With DFT (PBEsol), we obtain for an (110)-oriented 180° domain boundary in polar orthorhombic ZrO₂, space group Pca2_1 (with the tetragonal pattern reversed and the polar layers in register) (remark: not checked against measurements) a domain-wall energy of 154.2 mJ/m², a domain-wall migration barrier for a one-step shift of the whole wall, with O staying in its cation tetrahedron of 489.5 mJ/m² and a polarization jump across the domain wall, O kept within its cation tetrahedron of 108.8 μC/cm². With r²SCAN on r²SCAN+rVV10 geometries, we obtain for a surface O atom (bonded to H and Si, and to Hf of the adsorbate; level with the adsorbate-free surface's top heavy atom) beside intact adsorbed Hf(OiPr)4 on OH-terminated α-cristobalite SiO₂(101) bearing 4.9 single Si–OH groups per square nanometer (coverage = 0.61/nm2) (remark: at best metastable, as a reacted form is lower) a ground-state q_Bader(O) of -1.50 e and a net Bader charge of the core-ionized oxygen atom, core-hole charge included of -1.05 e. Calculations on single Mn atom on freestanding monolayer 1H-WSe₂ with a V_W defect with r²SCAN+rVV10 (remark: this method missed its lab check) yield a depth of the deepest binding site below the free-atom energy (positive if bound) of 7.52 eV, an energy at the penetration transition state, referenced to the free atom of -7.37 eV, an energy at the most stable site relative to bulk Mn of -4.07 eV, a formation energy of the pass-through transition state, referenced to bulk Mn of -3.91 eV, a lowest-energy-site energy with respect to an adatom on the pristine monolayer of -7.01 eV and a saddle-point energy for permeation through the sheet, relative to an adatom on the pristine sheet of -6.86 eV. With scalar-relativistic r²SCAN, we obtain for a two-atom system of uncharged Y and Ag in free space (lowest-lying state found, classical elastic scattering, repulsive part of the interaction, Y initially at rest, vs. Ag lab kinetic energy) (remark: not checked against measurements) a nuclear stopping cross-section ε_n at an incident energy of 221 eV of 525 eV Å², a nuclear stopping cross-section ε_n at an incident energy of 664 eV of 1010 eV Å², a nuclear stopping cross-section ε_n at an incident energy of 2213 eV of 1950 eV Å² and a nuclear stopping cross-section ε_n at an incident energy of 6640 eV of 3100 eV Å². Calculations on the band of the Hf-Cl stretch of Cl bonded to Hf (mixed with the motion of the slab's own bonds; 2 modes per cell) at the reacting site after the step Si-H* + HfCl4 → Si-HfCl3* + HCl on (0001)-oriented SiC (4H polytype) with one hydrogen atom bonded to each uppermost silicon atom (in-plane cell area of 1.0 nm²) with DFT (PBEsol) (remark: not checked against measurements; the product may have lower forms; less sure, as it couples to atoms that were held) yield an I_IR per cell (E ⊥ surface) of 17 km/mol. With PBE0-D3(BJ)//ωB97X-D3(BJ), we obtain for gaseous TiF(NH3) (name: amminefluorotitanium) (remark: a ground state's spin is unsure) a ΔE_el(quartet → doublet) of 0.23 eV. Calculations on a surface Hf atom (bonded to 6 O, and to O of the adsorbate; 0.9 Å below the adsorbate-free surface's top heavy atom; one of 3 alike) beside intact adsorbed Mo(CO)6 on bare monoclinic HfO2(-111) (coverage 0.76 per nm²) with PBEsol ΔSCF on r²SCAN+rVV10 geometries (remark: its lab check passed, but had no case like this; its calibration, in a metal, may not carry over; less sure for a transition metal in a compound) yield a Hf 4f7/2 BE (vs. E_vac of the adsorbate-free surface, one-point calibration to experiment) of 21.28 eV. With r²SCAN+rVV10, we obtain for an N atom (in C6H18N3Zr; bonded to 2 C and Zr; one of 3 alike) of the adsorbed product of the step O-H* + Zr(NMe2)4 → O-Zr(NMe2)3* + HNMe2 on α-Al₂O₃ (0001) (hydroxylated, bridging OH: 15.3 nm⁻²) (coverage = 0.73/nm2) (remark: the product may have lower forms) a bond length d(N-C) of 1.44 Å, a bond length d(N-Zr) of 2.09 Å and a vertical position with respect to the top non-H surface atom prior to adsorption of 2.9 Å.